Simulation summary

When a Ga atom (bonded to 4 O; 3.88 Å from the defect) at interstitial H (charge -1; as a hydroxyl; nearest metals Ga at 2.4 Å, Ga at 2.6 Å, In at 2.7 Å, Ga at 2.9 Å and In at 2.9 Å) in amorphous In-Ga oxide (In:Ga = 1:2) is calculated with HSE06 on r2SCAN geometries (remark: such values missed their lab check; a learned potential made the glass; metals trap two of the electrons, and in HSE06 such forms are almost never as stable as charge +1; includes a lasting rearrangement of the glass), the ⁷¹Ga QCC (C_Q) is -16.9 MHz.
When a Ga atom (bonded to 5 O; 3.84 Å from the defect) at an O vacancy holding one H (charge -1; as H on metal; the missing O was bonded to 2 Ga and 1 Zn; nearest metals Ga at 1.4 Å, Ga at 1.8 Å, Zn at 2.8 Å, Ga at 3.2 Å and Ga at 3.3 Å) in amorphous ternary oxide containing gallium and zinc in a mole ratio of 5 to 1 is calculated with r2SCAN (remark: such values missed their lab check; a learned potential made the glass; metals trap two of the electrons), the ⁷¹Ga QCC (C_Q) is -10.7 MHz and the EFG asymmetry parameter η is 0.19.
We ran HSE06 on r2SCAN geometries on a Ga atom (bonded to 5 O; 3.51 Å from the defect) at interstitial H (charge -1; as a hydroxyl; nearest metals Ga at 2.3 Å, Ga at 2.6 Å, In at 2.7 Å, Ga at 2.8 Å and Ga at 3.1 Å) in amorphous ternary oxide containing indium and gallium in a mole ratio of 1 to 5 (remark: such values missed their lab check; a learned potential made the glass; metals trap two of the electrons, and in HSE06 such forms are almost never as stable as charge +1) and found that its ⁷¹Ga QCC (C_Q) is -11.0 MHz.
We ran LAK on r2SCAN geometries on a Ga atom (neighbours O at 1.84, 1.88, 1.93, 1.94 and 2.17 Å; nearest metal Zn at 2.90 Å; 2.62 Å from the defect) at interstitial H (charge +1; as a hydroxyl; nearest metals Zn at 2.5 Å, Ga at 2.5 Å, Ga at 2.6 Å, Zn at 2.6 Å and Ga at 2.7 Å) in amorphous In-Ga-Zn-O (In:Ga:Zn = 1:4:1) (remark: such values missed their lab check; a learned potential made the glass; the sign means little, as η is near 1) and found that its ⁷¹Ga QCC (C_Q) is -14.4 MHz and its EFG asymmetry parameter η is 1.
When a Ga atom (bonded to 4 O and 1 H; to 4 O without the defect; 1.83 Å from the defect) at interstitial H (charge -1; as H on metal; nearest metals Ga at 1.6 Å, Ga at 1.8 Å, Ga at 3.3 Å, Ga at 3.3 Å and Ga at 3.4 Å) in amorphous Ga2O3 is calculated with LAK on r2SCAN geometries (remark: such values missed their lab check; a learned potential made the glass; usually not the lowest form at this charge), the ⁷¹Ga QCC (C_Q) is -18.3 MHz.